{"formula": "F5Fe", "sg": "I4/m, #87", "xc": "r2SCAN+U", "calculated electronic band gap [eV]": 0.00}